AlN(0001) with a mixed 3:1 NH₂:NH₃ termination, one group on every top Al atom, reaction Ru(PhEt)(Et-chd) → Ru(PhEt)* + Et-chd (Ru(PhEt)(Et-chd) = (1-ethyl-1,4-cyclohexadiene)(ethylbenzene)ruthenium), 1.00 nm² cell, gas at 10 Pa; transition-state theory on HSE06-D3(BJ)//r²SCAN+rVV10 (remark: r2SCAN+rVV10 missed its lab check on sticking probabilities; a lower path may exist; an upper limit; from a constrained structure, not a true saddle; the polar slab has an unscreened field; with estimated vibrations); log10 of the reactive sticking coefficient at 250 °C: -20.1
solid Ga2(tmeda)(Me)6, molecular crystal, space group P21/c, 2 formula units per primitive cell; rev-vdW-DF2 (remark: this method missed its lab check on differences between like compounds; this functional's sublimation energies depend on the pseudopotentials); energy of sublimation in the static-lattice approximation: 122.7 kJ mol⁻¹; subl. enthalpy (298 K): 116.3 kJ mol⁻¹; cohesive energy of the crystal relative to unrelaxed molecules: 135.3 kJ mol⁻¹; energy change upon gas-phase geometry optimization of a molecule extracted from the crystal: -12.6 kJ mol⁻¹
an isolated pair of neutral C and Ne atoms, lowest electronic state found, relative to the separate atoms; scalar-relativistic Hartree-Fock (remark: not checked against measurements); pair potential V(r) at r = 1.3 Å: 4.094 eV; pair potential V(r) at r = 1.4 Å: 3.006 eV; pair potential V(r) at r = 1.5 Å: 2.213 eV; pair potential V(r) at r = 1.6 Å: 1.621 eV; pair potential V(r) at r = 1.8 Å: 0.847 eV; pair potential V(r) at r = 2 Å: 0.427 eV
3C-silicon carbide in F-43m, Mn atom occupying a C lattice site, Q = +1 e, N_unpaired = 2, Mn shifted off the lattice site (quasi-interstitial with adjacent vacancy), free-carrier scattering omitted, N_defect = 1 x 10^20 cm^-3; r²SCAN + T-matrix and Boltzmann transport (remark: this method missed its lab check on dopants that give free carriers; the defect's scattering is probably a little low; leaves out scattering by the defect's spin or reorientation; may not be converged in the phonon mesh); loss of lattice thermal conductivity (LTC) at 300 K: 61 %; extra thermal resistivity at T = 300 K: 3.1 m K/kW
adsorbate-free Ir(111), C atom (in C2H5; bonded to 2 H and C, and to Ir of the surface; one of 2 alike) of the adsorbed product of the step ZnEt* → Zn* + Et* (earlier: ZnEt2 dissociates at its bond to Et), coverage 0.98 per nm²; RPBE ΔSCF on r²SCAN+rVV10 geometries (remark: its lab check passed, but had no case like this; the product may have lower forms); C 1s XPS peak position on a Fermi-referenced binding-energy scale calibrated with one measured line: 283.05 eV
Si(100)-p(2×2) (clean, buckled dimers), Si atom (bonded to 3 Cl and Si) of intact adsorbed Si2Cl6, coverage 0.85 per nm²; PBEsol ΔSCF on r²SCAN+rVV10 geometries (remark: not checked against measurements; at best metastable, as a reacted form is lower; less sure, as electrons probably drifted into a level that the hole pulls down); Si 2p3/2 binding energy shift relative to Si bonded to 3 Cl and Si in gas-phase Si₂Cl₆: -2.11 eV
the gas-phase dissociation SbCl3(OH2)⁺ → SbCl2(OH2)⁺ + Cl; ωB97M-V//ωB97X-D3(BJ) (remark: not checked against measurements); ΔE of dissociation at 0 K: 0.90 eV
amorphous InGaZnO4 (cooled at 3 K/ps), O atom (bonded to 2 In, 1 Ga and 1 Zn; 3.27 Å from the defect) at an O vacancy holding one H (charge -1; as H on metal; the missing O was bonded to 1 Ga and 3 Zn; nearest metals Zn at 2.0 Å, Ga at 2.0 Å, In at 2.1 Å, Zn at 2.8 Å and Ga at 2.9 Å); DFT (r2SCAN) (remark: such values missed their lab check; a learned potential made the glass; metals trap two of the electrons, and in HSE06 such forms are almost never as stable as charge +1); ¹⁷O quadrupole coupling C_Q (eQV_zz/h): 3.74 MHz; electric field gradient asymmetry parameter: 0.69
zinc-blende GeSi, Nb incorporated on the Ge sublattice (Nb(Ge)); r²SCAN with HSE06 band edges (remark: a charge may not be stable; unreliable, as a larger cell changes the relaxation energy greatly); average phonon energy for electron capture in charge state 0: 29 meV
α-cristobalite SiO2(101) with 2.4 OSiMe3 and 2.4 OH per nm², surface O atom (bonded to H and Si, and to Al of the adsorbate; 3.4 Å below the adsorbate-free surface's top heavy atom) beside intact adsorbed AlMe2Cl, coverage 0.61 per nm²; r²SCAN+rVV10 (remark: one of several forms of this termination); length of the O–H bond: 0.97 Å; length of the O–Si bond: 1.69 Å; O–Al bond length to the adsorbate: 1.96 Å
SiI₃N(CH₃)₂ adsorbed on the Si-terminated TiSi(210) surface (b < c < a); r²SCAN+rVV10//rev-vdW-DF2 (remark: the same calculation in rev-vdW-DF2 missed its lab check); chemisorption or physisorption energy (negative if bound): -1.33 eV; formation energy w.r.t. CH₄(g), NH₃(g), SiH₄(g), HI(g) and H₂(g): -1.86 eV
a-In–Ga–Zn–O with cation ratio In:Ga:Zn = 2:1:2, Zn atom (bonded to 4 O; 3.66 Å from the defect) at interstitial H (charge -1; as H on metal; nearest metals Zn at 1.8 Å, In at 1.9 Å, Zn at 2.4 Å, In at 3.3 Å and Zn at 3.4 Å); DFT (r2SCAN) (remark: such values missed their lab check; a learned potential made the glass; usually not the lowest form at this charge); C_Q(⁶⁷Zn): -10.7 MHz; electric field gradient asymmetry parameter: 0.37
c-diindium trioxide, oxygen divacancy (v(O)–v(O)), net spin 1 μB at charge +3 and 0 μB at charge +2, in a metastable form at charge +3; HISS (remark: one charge is never the lowest (negative U); the pair isn't bound at some charges; such values missed their lab check); vertical emission energy for radiative capture of an electron by the defect in charge state +3: 0.95 eV; E_opt (vertical), electron photoionization to the conduction band from charge +2: 2.51 eV
Ga–Sc co-doped polar o-phase ZrO₂ (Pca2_1) with Ga on 3.12% and Sc on 3.12% of cation sites, compensated by vacancies on 1.56% of O sites, stress-free, one quasi-random Zr30GaScO63 cell, uniform polarization reversal through the tetragonal structure; r²SCAN+rVV10 (remark: this method missed its lab check; real films switch at far lower fields); intrinsic coercive field from the maximum slope of the switching path, forward: 7.4 MV/cm; intrinsic coercive field from the maximum slope of the switching path, backward: 5.1 MV/cm
bare Pt(111), one impact of a neutral 14.3 eV Xe atom, incident at 45° from the normal, on a line that passes 1.09 Å from Pt at the top and 1.00 Å from Pt at the top, slab at 0 K; r²SCAN molecular dynamics (remark: not checked against measurements; one trajectory, not a mean); kinetic energy of the reflected xenon atom: 7.25 eV; E_out/Ein for reflected Xe: 50.7 %; exit angle of the scattered Xe from the surface normal: 59 deg; total scattering angle of reflected Xe with respect to the incident beam direction: 78 deg
BN adsorbed on Ru(0001); optB88-vdW//rev-vdW-DF2 (remark: the same calculation in rev-vdW-DF2 missed its lab check); energy of formation from BH₃(g), NH₃(g) and H₂(g): -1.08 eV